| Crystal | Method | Remark | Result |
|---|---|---|---|
| Σ5 (210)[001] symmetric tilt grain boundary in bcc Ta | r2SCAN | not checked against measurements; may depend on the cell's size | work of separation W_sep to relaxed, clean crystal surfaces 4.04 J/m² |
| (112̄2)[11̄00] STGB in hcp Re | r2SCAN | not checked against measurements | work of separation W_sep to relaxed, clean crystal surfaces 6.84 J/m²; bulk work of separation W_sep for the same planes as the GB 7.42 J/m² |
| the Σ13 (320)[001] symmetric tilt grain boundary in bcc Nb | r2SCAN | not checked against measurements | work of separation W_sep to relaxed, clean crystal surfaces 3.76 J/m²; bulk work of separation W_sep for the same planes as the GB 4.68 J/m² |
| the Σ11 (7 7 10)/(1 1 14)[1-10] asymmetric tilt grain boundary in bcc W | r2SCAN | not checked against measurements | work of separation W_sep to relaxed, clean crystal surfaces 5.36 J/m²; bulk work of separation W_sep for the same planes as the GB 8.14 J/m² |
| the Σ97 (940)[001] symmetric tilt grain boundary in fcc Al | r2SCAN | not checked against measurements | work of separation W_sep to relaxed, clean crystal surfaces 1.61 J/m²; bulk work of separation W_sep for the same planes as the GB 2.31 J/m² |
| the Σ15 (5-12)[11-2] symmetric tilt grain boundary in diamond-cubic Ge | r2SCAN | not checked against measurements; may depend on the cell's size | work of separation W_sep to relaxed, clean crystal surfaces 1.64 J/m² |
| the Σ5 (001) twist grain boundary in rock-salt TiC | r2SCAN | not checked against measurements | work of separation W_sep to relaxed, clean crystal surfaces 1.57 J/m²; bulk work of separation W_sep for the same planes as the GB 3.57 J/m² |
| asymmetric Σ3 (221̄)/(001) tilt boundary about [11̄0] in rock-salt-structured TaC | r2SCAN | not checked against measurements | work of separation W_sep to relaxed, clean crystal surfaces 3.36 J/m²; bulk work of separation W_sep for the same planes as the GB 5.37 J/m² |
| Σ7 (321)[-111] symmetric tilt grain boundary in rock-salt ZrN | r2SCAN | not checked against measurements | work of separation W_sep to relaxed, clean crystal surfaces 2.86 J/m²; bulk work of separation W_sep for the same planes as the GB 5.16 J/m² |
| Σ3 (221̄)//(001) asymmetric [11̄0] tilt grain boundary in cubic diamond Si | r2SCAN | not checked against measurements | work of separation W_sep to relaxed, clean crystal surfaces 3.37 J/m²; bulk work of separation W_sep for the same planes as the GB 4.02 J/m² |
| Σ7 (41-50) twin boundary in WC-type MoP | r2SCAN | not checked against measurements | work of separation W_sep to relaxed, clean crystal surfaces 3.88 J/m²; bulk work of separation W_sep for the same planes as the GB 5.08 J/m² |
| Σ75 (7-51)[11-2] symmetric tilt grain boundary in fcc Ag | r2SCAN | not checked against measurements; a lower structure may exist | work of separation W_sep to relaxed, clean crystal surfaces 1.80 J/m² |
| (212) twin boundary in rutile SnO2 | r2SCAN | not checked against measurements | work of separation W_sep to relaxed, clean crystal surfaces 2.57 J/m²; bulk work of separation W_sep for the same planes as the GB 3.98 J/m² |
| (1̄31) twin boundary of monoclinic HfO₂ | r2SCAN | not checked against measurements | work of separation W_sep to relaxed, clean crystal surfaces 2.98 J/m²; bulk work of separation W_sep for the same planes as the GB 4.34 J/m² |
| Σ93 (825)[11-2] symmetric tilt grain boundary in fcc Ir | r2SCAN | not checked against measurements | work of separation W_sep to relaxed, clean crystal surfaces 4.58 J/m²; bulk work of separation W_sep for the same planes as the GB 6.43 J/m² |
| Σ11 (332)[1-10] symmetric tilt grain boundary in rock-salt TiN | r2SCAN | not checked against measurements | work of separation W_sep to relaxed, clean crystal surfaces 4.23 J/m²; bulk work of separation W_sep for the same planes as the GB 6.53 J/m² |